At the HSE level, C on Al's site in GaAlSb2 (space group P-4m2) (an ordered alloy) (remark: this method missed its lab check on levels) shows a ZPL for capture of a valence-band hole (initial charge state 0) of 0.73 eV, a lattice relaxation energy for hole capture by the 0 charge state of 0.10 eV, an emission peak energy for radiative hole capture in charge state 0 of 0.62 eV and a 300 K emission peak width (FWHM) for capture of a VBM hole by the 0 charge state of 0.17 eV.
According to r²SCAN, an O atom (bonded to 1 Ga and 2 Zn; 3.16 Å from the defect) at an O vacancy holding one H (charge +1; as H on metal; the missing O was bonded to 1 Ga and 3 Zn; nearest metals Zn at 1.8 Å, Zn at 1.8 Å, Zn at 2.2 Å, Ga at 2.7 Å and Zn at 3.3 Å) in amorphous In-Ga-Zn oxide (In:Ga:Zn = 1:1:2) (remark: such values missed their lab check; a learned potential made the glass) has a ¹⁷O QCC (C_Q) of 5.39 MHz and an asymmetry parameter η of the electric field gradient tensor of 0.13.
According to r2SCAN molecular dynamics, the recoil ejection of HfCl from the surface of initially bare amorphous HfO2, then modified (O replaced by 2 Cl: 2.5 per nm²) (kick along the outward normal to the group HfCl as a whole with ligands that it shared with its neighbours, which has 3 Hf-O, 3 Hf-Cl and 1 Cl-Hf bonds to the surface and whose Hf lies 3.63 Å below the highest atom, 1.19 nm² cell at 0 K) (remark: not checked against measurements; may be off, as the trajectory didn't conserve energy well; a learned potential made the glass) has an estimated outward kinetic energy of the ejected HfCl4 after a recoil of 19.79 eV of 2.14 eV.
According to HSE, interstitial hydrogen near the interface between amorphous ZrO2 and the underlying amorphous Al2O3 (amorphous ZrO2 layer, 5.8 Å away from interface 2, bonded to 1 oxygen when the charge is +1 and to 2 zirconium when it is -1) (remark: one site in one model; the H stays a proton, with its electrons on the stack's own atoms; this method missed its lab check) has a 91Zr isotropic hyperfine interaction at the main spin-bearing atom, charge state 0 of -11.3 MHz.
According to PBEsol (partly with r2SCAN force constants) + T-matrix and Boltzmann transport, an iron atom occupying a gallium lattice site (Fe(Ga)) in monoclinic gallia (octahedral Ga site, charge state +1, 2 unpaired electrons, no free-carrier scattering, 1×10²⁰ cm⁻³) (remark: the same calculation in r2SCAN missed its lab check on dopants that give free carriers; leaves out scattering by the defect's spin or reorientation; the change in the bonds probably reaches beyond the atoms calculated; the longest shear waves are probably too slow; sensitive to a small gap between the defect's levels) has an average mass-only phonon-defect scattering rate at 1 THz of 0.0036 ns⁻¹.
According to rev-vdW-DF2//r2SCAN+rVV10, the reaction 1/2 H2(g) → H(surface) on (10-10)-oriented β-phase Si3N4, starting from a bare surface, with 4.5 adsorbed H per square nanometer (cell area 1.32 nm²) (remark: not checked against measurements; a rebuilt layer, which a real surface needn't reach) has a mean energy change of the reaction on going from zero to this coverage of -1.58 eV and an interval-averaged reaction energy (coverage from 3.0/nm² to the current coverage) of -1.62 eV.
According to r²SCAN, an isolated 0.42 nm thick (110) slab of tetragonal zirconium trialuminide (Al3Zr) (space group I4/mmm) (D0_23 structure, 3-layer slab, both surfaces Al-terminated) (remark: partly reconstructed from the ideal cut) has an electronic density of states at the Fermi energy, N(EF) of 0.372 states/(eV atom).
At the r2SCAN+rVV10 level, a vanadium atom occupying an indium lattice site in indium monoantimonide-I shows a Bader charge of the V atom in charge state 0 of 1.05 e.
According to HSE06-D3(BJ)//r2SCAN+rVV10, the ligand transfer F* + Ga(CH3)3 → CH3* + GaF(CH3)2, which hands CH3 to a top In atom (originally bonded to 6 F) on (01-12) InF3 surface (cell area 1.17 nm²) (remark: not checked against measurements) has an energy change of reaction, separated reactants to products after desorption of 0.19 eV, an energy of the adsorbed product state with respect to the separated reactants of -1.22 eV and a desorption energy of the gaseous reaction product of 1.40 eV.
According to r2SCAN with HSE06 band edges, interstitial F in Ga3AlP4 (space group P-43m) (an ordered alloy, with the pure elements as reservoirs) (remark: a lower state may be missing; not checked against measurements) has a formation energy for EF in the middle of the band gap of -2.41 eV and a most stable charge state with the Fermi level at midgap of -1 e.
At the HISS level, O_i near the SiO2/4H-SiC(0001) and (000-1) interfaces (structure model 3) (5.6 Å into the 4H-SiC from interface 1, the Si face, (0001), of 4H-SiC against SiO2, bonded to 1 C + 2 Si at charge +2, bonded to 4 Si at charge -2, Fermi level at the VBM of 4H-SiC, against O2 molecules) (remark: one site in one model; not checked against measurements) shows a formation energy of the defect with charge q = 0 of 0.74 eV.
At the harmonic transition-state theory on rev-vdW-DF2 level, the cleavage of HI* to H* + I* on Ir(111) with a preadsorbed Cl adlayer of areal density 7.8 nm⁻² (A = 1.03 nm²) (remark: this method missed its lab check on clean surfaces' barriers; the search may have missed a lower arrangement of the layer; any barrier to entering the layer is left out) shows a common logarithm of the reaction probability per surface collision from the gas phase at 300 °C, layer blocking not included of -1.4.
According to HSE, a defect pair of a phosphorus atom occupying a silicon lattice site and a titanium atom occupying a hafnium lattice site (P(Si)–Ti(Hf)) in hafnon (hafnium(IV) silicate) (charge -1, spin 1, about Cs symmetry, nucleus: P with 4 O at 1.51 to 1.56 Å, part of the defect, 3.17 Å from the atom with the most spin) (remark: the isotropic part lacks core polarization) has a ³¹P principal hyperfine coupling constant (smallest in magnitude) of 0.65 MHz, a ³¹P principal hyperfine coupling constant (intermediate in magnitude) of 2.21 MHz and a largest-magnitude eigenvalue of A(³¹P) of 4.25 MHz.
According to HSE, a defect pair of an aluminum atom occupying a gallium lattice site and a magnesium atom occupying a gallium lattice site (Al(Ga)–Mg(Ga)) in wurtzite gallium mononitride (charge 0, spin 1/2, about C1 symmetry, nucleus: N with 3 Ga at 1.90 to 1.91 Å and 1 Mg at 2.04 Å, 3.34 Å from the atom with the most spin) (remark: may not be the lowest state of this charge; not fully relaxed; the cell is far too small for this state) has a principal component of A(¹⁴N) with the smallest absolute value of -1.02 MHz, a nitrogen-14 hyperfine interaction tensor eigenvalue with the middle absolute value of -1.03 MHz, an A(¹⁴N) principal value (largest in magnitude) of 4.04 MHz and a core polarisation term of the ¹⁴N isotropic HFCC of -1.69 MHz.
According to ωB97M-V/SMD//B3LYP-D4, the first transition state in the aqueous cleavage of the Si-H bond of Si(SiH3)3-H (a cluster model of silicon) by OH⁻ (2 further explicit waters, etchant at 1 mol/L, associative path; at this point: Si-O forms) has a Si–H(leaving group) Wiberg bond index of 0.81, an intrinsic atomic orbital partial charge on the central silicon atom of 0.14 e, an IAO charge on the leaving H of -0.24 e and a Si-O Wiberg bond order (forming bond) of 0.18.
According to r²SCAN, an In atom (bonded to 4 O; to 5 O without the defect; 2.29 Å from the defect) at interstitial H (charge -1; as a hydroxyl; nearest metals In at 2.3 Å, Zn at 2.3 Å, Zn at 2.6 Å, In at 2.7 Å and In at 2.8 Å) in amorphous In-Ga-Zn oxide (In:Ga:Zn = 3:1:1) (remark: not checked against measurements; a learned potential made the glass; it may ionize in a larger cell; metals trap two of the electrons, and in HSE06 such forms are almost never as stable as charge +1; without the cell's charged background, about 0.2 eV higher per unit of positive charge; with the core hole its sign may differ) has an In 1s BE shift (initial state only) vs. mean In BE of the defect-free film of 0.73 eV and an In 1s BE shift (initial state only, same atom, defective minus pristine) of 0.30 eV.
According to HSE06-D3//r2SCAN+rVV10, NF3 on Si(100)-(2×1) with each dimer atom capped by a single F (molecular adsorption, coverage 0.85 nm⁻²) (remark: not checked against measurements; at best metastable, as a reacted form is lower in r2SCAN+rVV10) has an adsorbate binding energy Eb (more negative = stronger binding) of -0.11 eV.
At the r2SCAN+rVV10 on r2SCAN geometries level, the recoil ejection of ZnCl from the surface of bare amorphous InGaZnO4 plus 7.7 HCl/nm² (outward normal kick, whole ZnCl moiety with shared ligands, anchored by 1 Zn-O, 2 Zn-Cl and 1 Cl-Zn bonds, Zn 0.91 Å below the highest atom, 1.16 nm² cell, 0 K) (remark: not checked against measurements; a learned potential made the glass) shows a single-point removal energy of neutral ZnCl with no geometry optimization of 7.40 eV.
According to optB88-vdW//rev-vdW-DF2, O2 on Rh(211) in the presence of preadsorbed Cp (1.7 × 10¹⁴ cm⁻²) (A = 1.78 nm²) (remark: the same calculation in rev-vdW-DF2 missed its lab check on clean surfaces; it may split as it lands; the search may have missed a lower arrangement of the layer) has an adsorption energy ΔE_ads (exothermic negative) of -2.42 eV.
At the r2SCAN+rVV10 level, the reaction O-H* + O-Zr(NEt2)3* → (O)2Zr(NEt2)2* + HNEt2 (later ligand exchange; following O-H* + Zr(NEt2)4 → O-Zr(NEt2)3* + HNEt2; the grafted Zr is bonded to two O of the surface) on hydroxylated monoclinic ZrO2(-111), with 4.5 bridging OH per nm² (1.33 nm² cell) (remark: not checked against measurements; other bonds change too) shows a ΔE_rxn (to separated products) of 1.30 eV and a ΔE for desorption of the volatile product of 0.57 eV.
At the rev-vdW-DF2 level, the saddle point for H migration into the Al-terminated (100) surface of NiAl (H coverage 1.5 atoms/nm², between the most stable surface site and the most stable subsurface site up to 2.15 Å deep) shows a largest atomic displacement in the host lattice of 0.26 angstrom and a host strain energy E_strain of 0.37 eV.
At the HSE06-D3(BJ)//r2SCAN+rVV10 level, the reaction NiCl2* + CO(g) → NiCl2(CO)* at a top Ni atom (originally bonded to 5 O) on bare NiO(100) surface (cell area 1.38 nm²) (remark: not checked against measurements; a state may be metastable) shows a ΔE_uptake of the ligand of 0.20 eV.
According to ωB97M-V/C-PCM//B3LYP-D4, the aqueous oxidation of the Si-H bond of Si(OSiH3)2(SiH3)-H (a cluster model of silicon's native oxide) by H2O2 with NH3 (3 further explicit waters, etchant at 1 mol/L, its parts already together, multistep oxidation) (remark: this method missed its lab check; probably too high, as this functional overestimates saddles with a long O-O bond) has a Gibbs free energy of TS2 (H–O formation, Si–H and O–O cleavage, H transfer) relative to the separated reactants at 25 °C of 89.4 kJ/mol.
According to r²SCAN, zinc diffusion via vacancies in trigonal Ni2Al3 (space group P-3m1) (substitutional on the Al site, paired with V_Al) has a zinc Bader net charge in the minimum-energy state of -0.05 e, a magnetic moment of Zn in the lowest-energy state of 0 Bohr magnetons, a defect-induced volume change upon relaxation, lowest-energy state of -5.3 Å^3, a minimum Zn-Ni distance in the ground state of 2.46 angstrom and a minimum Zn-Al distance in the ground state of 2.66 angstrom.
At the BEEF-vdW on rescaled rev-vdW-DF2 geometries level, one Nb atom filling a single Si vacancy in the top atomic layer of the Si-terminated (021) facet of ZrSi2 (lattice constants c < a < b) (remark: the same calculation in rev-vdW-DF2 missed its lab check on pure metals) shows a substitutional energy of Nb at the Si site (μ_Nb and μ_Si from the pure solids) of 2.27 eV and a segregation energy ΔE_seg referenced to a like site 5.6 Å beneath the surface (negative values favour this site) of 0.63 eV.
At the r2SCAN-D4/SMD//B3LYP-D4 level, Si–H oxidation in Si(SiH3)F2–H (Si model cluster) by HO2⁻(aq) (with 3 more explicit water molecules and 1 mol dm⁻³ etchant, oxidation in more than one step, not the most favourable route found) (remark: this method missed its lab check; rough, as a constrained structure stands in for a saddle) shows an overall free-energy barrier ΔG‡ (25 °C, largest climb from the reactants or any earlier minimum) of 56.2 kJ/mol.
At the HSE06 on r2SCAN geometries level, an O atom (neighbours Ga at 1.88 Å (which has 4 O), Ga at 1.90 Å (4 O), Ga at 1.95 Å (2 O); 3.16 Å from the defect) at an O vacancy holding one H (charge -1; as H on metal; the missing O was bonded to 3 Ga; nearest metals Ga at 1.5 Å, Ga at 2.1 Å, Ga at 2.4 Å, Ga at 3.7 Å and Ga at 3.8 Å) in In-Ga-Zn oxide (amorphous, 1:4:1 metal atomic ratio) (remark: such values missed their lab check; a learned potential made the glass; metals trap two of the electrons, and in HSE06 such forms are almost never as stable as charge +1) shows a ¹⁷O QCC (C_Q) of 6.02 MHz and an asymmetry parameter η of the electric field gradient tensor of 0.73.
According to r²SCAN, Zn-Ti co-doped h-BN-like AlN (8.33% Zn, 8.33% Ti of cation sites), constrained to be planar (in-plane cell vectors of the wurtzite phase's (0001) plane scaled by -3% biaxial strain, one special quasi-random Al40Zn4Ti4N48 cell) (remark: not checked against measurements) has an a of 3.047 angstrom and a c-axis lattice constant of 4.697 angstrom.
At the HISS level, an O vacancy holding one H in amorphous In-Ga-Mg oxide (In:Ga:Mg = 1:1:1) (remark: a learned potential made the glass; not checked against measurements) shows a spread (1σ) over sites in the reaction energy per H of H2 gas filling the vacancy, with charge 0 empty and +1 filled and the Fermi energy at the CBM of 0.52 eV and a spread (1σ) over sites in the reaction energy per H of H2 gas filling the vacancy, with charge +2 empty and +1 filled and the Fermi energy at the CBM of 0.52 eV.
According to DD-PBE0 on HSE06 geometries, Ni on Sn's site in rutile SnO2 (space group P42/mnm) (charge +1, spin 1/2, about C2v symmetry, nucleus: O with 1 Ni at 1.85 Å and 2 Sn at 2.11 Å, 3.78 Å from the atom with the most spin) (remark: the sign means little, as η is near 1) has a ¹⁷O NQCC of 9.71 MHz.
According to ωB97X-D3(BJ), the gas-phase proton-transfer reaction SnCl2 + HI → SnClI + HCl has an entropy change of the reaction at 298 K and 1 bar of 3.9 J/(mol K) and a zero-point energy difference (products minus reactants) of 2.5 kJ/mol.
According to r2SCAN-D4//ωB97X-D3(BJ), the gas-phase dissociative electron attachment e⁻ + YH(NMe2)2 → Y(NMe2)2⁻ + H (remark: not checked against measurements) has a thermochemical threshold at 0 K of 2.37 eV.